{"formula": "Mn₃N", "sg": "P6̄m2", "xc": "DFT-HSE06", "lowest optical phonon at the zone centre (negative if imaginary) [cm⁻¹]": 193.4}
{"formula": "In5AlP4As2", "sg": "P3m1", "xc": "PET-OMat-S (machine-learned potential)", "energy of formation [eV/atom]": -0.27}
{"formula": "Ba₂TiTaO₆", "sg": "P4/mmm", "xc": "DFT-HSE06", "computed band gap [eV]": 0.00}
{"formula": "InAl2N3", "sg": "I-4m2", "case": "at 10 GPa", "xc": "ωB97X", "computed smallest direct gap [eV]": 8.455}
{"formula": "ordered AlP₀.₇₅As₀.₂₅", "sg": "Pmm2", "xc": "GFN1-xTB (tight binding)", "remark": "without LO-TO splitting", "top optical phonon [cm-1]": 397}
{"formula": "FeTaTeSe₂", "sg": "Pm", "xc": "MS-B86bl", "remark": "not the ground state", "net moment [μB/atom]": 0.56}
{"formula": "MgYTeSe", "sg": "Cm", "xc": "r2SCAN+SOC", "density of states within about 0.4 eV of the Fermi level [states/eV per atom]": 0.469}
{"formula": "MgMn₂O₃", "sg": "Immm", "xc": "DFT-r2SCAN", "remark": "not the ground state", "net moment [μB/atom]": 1.67}
{"formula": "Pb₅Ge₄Si₃", "sg": "P3m1", "case": "same cell size and shape as Sn₅Ge₄Si₃", "xc": "DFT-r2SCAN", "density of states within about 0.4 eV of the Fermi level [states/eV per atom]": 0.226}
{"formula": "Ga₂PN", "sg": "Cm", "xc": "PET-OMAD-S (machine-learned potential)", "volume [Å³/atom]": 15.4}
{"formula": "ordered Mg₀.₄Cd₀.₄Hg₀.₂Se₀.₂Te₀.₈", "sg": "Cm", "case": "biaxial ε∥ = -3%, (010) plane", "xc": "DFT-r2SCAN", "computed smallest direct gap [eV]": 1.111}
{"formula": "TaCo3S4", "sg": "P-43m", "xc": "DFT (LDA)", "remark": "not the ground state", "net moment [μB/atom]": 0.69}
{"formula": "ordered ZrS₁.₇₅Te₀.₂₅", "sg": "R3m", "xc": "DFT-HSE06", "energy of formation [eV/atom]": -1.65}
{"formula": "CaRh₂O₆", "sg": "P3̄1m", "xc": "r2SCAN+SOC", "remark": "doubtful: the average over energy may be far from the value at the Fermi level itself, and can even change the other way", "density of states within about 0.2 eV of the Fermi level [states/eV per atom]": 0.465}
{"formula": "Ir₃Ru", "sg": "P4/mmm", "xc": "HISS", "volume [Å³/atom]": 13.6}
{"formula": "Cd₂SnPbPSb₃", "sg": "P1", "xc": "TM", "density of states within about 0.4 eV of the Fermi level [states/eV per atom]": 0.119, "energy of mixing from Cd2Sn2PSb3 and Cd2Pb2PSb3 in the C2 structure [meV/atom]": -0.022}